First-principles data

Compound & Space group & Case & Method & Remark & Result \\
\hline
alpha-Al2O3 & R-3c & P on O's site, net spin 0 μB at charge +3 and 1 μB at charge +2, in a metastable form at charge +2 & DD-r2SCAN & it has rearranged away from the named sites; one charge is never the lowest (negative U); such values missed their lab check & photon energy of vertical emission on electron capture at charge +3, if radiative 2.39 eV; Franck-Condon photoionization energy for electron release from charge +2 6.00 eV; vertical PL energy, valence band hole captured by the defect at q = +2 4.15 eV; optical ionization energy (vertical) for hole detrapping from charge +3 7.76 eV \\
monoclinic hafnia & P2$_1$/c & Zr$_{\mathrm{Hf}}$–V$_{\mathrm{O}}$ center, at the O site with 4 Hf neighbors (average distance 2.20 Å), spin moment 0 μB in the 0 charge state and 1 μB in the -1 charge state & DD-r2SCAN & such values missed their lab check & photon energy of vertical emission on electron capture at charge 0, if radiative 0.17 eV; Franck-Condon photoionization energy for electron release from charge -1 1.81 eV \\
low quartz (silicon dioxide) & - & point defect S$_{\mathrm{O}}$, spin-polarized, total moment 0 μB at charge state +2 and 1 μB at charge state +1 & DD-r2SCAN & it has rearranged away from the named sites; the same atoms are lower as another defect; a lower electronic state was found; such values missed their lab check & photon energy of vertical emission on electron capture at charge +2, if radiative 5.04 eV; optical ionization energy (vertical) for hole detrapping from charge +2 5.54 eV \\
β-gallium(III) oxide & - & point defect V$_{\mathrm{O}}$, 3-fold Ga-coordinated O site, mean distance 1.91 Å, total magnetic moment 1 μB for q = +1 and 0 μB for q = 0, metastable configuration for q = 0 & r2SCAN & one charge is never the lowest (negative U); such energies were too low in their lab check & photon energy of vertical emission on electron capture at charge +1, if radiative 0.06 eV; Franck-Condon photoionization energy for electron release from charge 0 2.39 eV \\
2H-aluminum nitride & - & point defect V$_{\mathrm{Al}}$, spin-polarized, total moment 2 μB at charge state -1 and 1 μB at charge state -2 & r2SCAN & such energies were too low in their lab check & photon energy of vertical emission on electron capture at charge -1, if radiative 2.49 eV; Franck-Condon photoionization energy for electron release from charge -2 3.46 eV; vertical PL energy, valence band hole captured by the defect at q = -2 1.44 eV; optical ionization energy (vertical) for hole detrapping from charge -1 2.42 eV \\
alpha-gallium(III) nitride & - & point defect O$_{\mathrm{i}}$, spin magnetic moments of 1 and 0 μB in charge states -1 and -2, respectively, metastable in charge state -1 & HSE06 & one charge is never the lowest (negative U); such energies were too low in their lab check & photon energy of vertical emission on electron capture at charge -1, if radiative 0.36 eV; Franck-Condon photoionization energy for electron release from charge -2 2.19 eV; vertical PL energy, valence band hole captured by the defect at q = -2 1.02 eV; optical ionization energy (vertical) for hole detrapping from charge -1 2.85 eV \\
A-lanthana & - & point defect V$_{\mathrm{La}}$, spin magnetic moments of 1 and 0 μB in charge states 0 and -1, respectively, metastable in charge state 0 & HISS & the same atoms are lower as another defect; such values missed their lab check & photon energy of vertical emission on electron capture at charge 0, if radiative 3.34 eV; Franck-Condon photoionization energy for electron release from charge -1 5.82 eV \\
HfZrO4 & Pc & W on Hf's site, net spin 1 μB at charge -5 and 0 μB at charge -6 & HISS & one charge is never the lowest (negative U); the same atoms are lower as another defect; a lower electronic state was found; an unsure charge correction; the host also self-traps holes; such values missed their lab check & vertical PL energy, valence band hole captured by the defect at q = -6 5.23 eV \\
3C-GaP & - & substitutional technetium impurity at the gallium site, net magnetization 1 μB (q = +1), 0 μB (q = 0) & HSE06 & such energies were too low in their lab check & photon energy of vertical emission on electron capture at charge +1, if radiative 1.93 eV; Franck-Condon photoionization energy for electron release from charge 0 2.11 eV; vertical PL energy, valence band hole captured by the defect at q = 0 0.15 eV; optical ionization energy (vertical) for hole detrapping from charge +1 0.33 eV \\
beta-silicon nitride & - & point defect S$_{\mathrm{N}}$, 3-fold Si-coordinated N site, mean distance 1.74 Å, total magnetic moment 0 μB for q = -1 and 1 μB for q = -2, metastable configuration for q = -1 & HSE06 & it has rearranged away from the named sites; one charge is never the lowest (negative U); such energies were too low in their lab check & photon energy of vertical emission on electron capture at charge -1, if radiative 0.18 eV; Franck-Condon photoionization energy for electron release from charge -2 2.56 eV; vertical PL energy, valence band hole captured by the defect at q = -2 3.21 eV; optical ionization energy (vertical) for hole detrapping from charge -1 5.58 eV \\
zinc-blende SiGe & F-43m & vacancy of Ge, an ordered alloy, net spin 0 μB at charge 0 and 1 μB at charge -1 & DD-r2SCAN & the same atoms are lower as another defect; the spin is unsure; such values missed their lab check & photon energy of vertical emission on electron capture at charge 0, if radiative 0.44 eV; Franck-Condon photoionization energy for electron release from charge -1 0.75 eV; vertical PL energy, valence band hole captured by the defect at q = -1 0.35 eV; optical ionization energy (vertical) for hole detrapping from charge 0 0.66 eV \\
zinc-blende ZnS & F-43m & Sn on Zn's site, net spin 1 μB at charge +1 and 0 μB at charge 0 & r2SCAN & such energies were too low in their lab check & photon energy of vertical emission on electron capture at charge +1, if radiative 0.80 eV; Franck-Condon photoionization energy for electron release from charge 0 1.85 eV; vertical PL energy, valence band hole captured by the defect at q = 0 0.86 eV; optical ionization energy (vertical) for hole detrapping from charge +1 1.91 eV \\